{"formula": "cubic V2CrFe3Si2(111) slab", "sg": "No. 224", "xc": "r²SCAN", "E_surf [J/m^2]": 2.66}
{"formula": "cubic NbFeCoGa(110) slab", "sg": "No. 216", "xc": "r²SCAN", "E_surf [J/m^2]": 2.19}
{"formula": "tetragonal Mn2CoAlC(111) slab", "sg": "No. 123", "xc": "r²SCAN", "E_surf [J/m^2]": 1.96}
{"formula": "hexagonal W3BC2(11-20) slab", "sg": "No. 187", "xc": "r²SCAN", "E_surf [J/m^2]": 2.89}
{"formula": "orthorhombic Mn3Co(010) slab", "sg": "No. 63", "xc": "r²SCAN", "E_surf [J/m^2]": 1.88}
{"formula": "orthorhombic BaCdSnTe4(100) slab", "sg": "No. 40", "xc": "r2SCAN+rVV10", "E_surf [J/m^2]": 0.46}
{"formula": "cubic Ru3Ge7(111) slab", "sg": "No. 229", "xc": "r²SCAN", "E_surf [J/m^2]": 1.14}
{"formula": "cubic cobalt ditelluride(100) slab", "sg": "No. 205", "xc": "r2SCAN+rVV10", "E_surf [J/m^2]": 0.62}
{"formula": "monoclinic Ti3CrCo4Si4(101) slab", "sg": "No. 6", "xc": "GGA-PBEsol", "E_surf [J/m^2]": 2.56}
{"formula": "triclinic Cs8CrO5(N3)3F(010) slab", "sg": "No. 1", "case": "spin polarization neglected", "xc": "r2SCAN+rVV10", "remark": "perhaps lowered by a distortion", "E_surf [J/m^2]": 0.29}
{"formula": "tetragonal ScNi4Si2(301) slab", "sg": "No. 136", "case": "spin polarization neglected", "xc": "r²SCAN", "E_surf [J/m^2]": 2.13}
{"formula": "Ni2FeSbO6", "sg": "R3", "case": "(01-12) surface", "xc": "r²SCAN", "remark": "may be polar", "E_surf [J/m^2]": 1.38}
{"formula": "orthorhombic TiVN2(102) slab", "sg": "No. 59", "xc": "r²SCAN", "E_surf [J/m^2]": 1.51}
{"formula": "orthorhombic Mn3Pd4In(310) slab", "sg": "No. 51", "xc": "r²SCAN", "E_surf [J/m^2]": 1.41}
{"formula": "orthorhombic ZrTiCr2Ge2(121) slab", "sg": "No. 26", "xc": "r²SCAN", "E_surf [J/m^2]": 1.79}
{"formula": "orthorhombic zinc silicate(113) slab", "sg": "No. 70", "xc": "r²SCAN", "remark": "perhaps lowered by a distortion", "E_surf [J/m^2]": 0.88}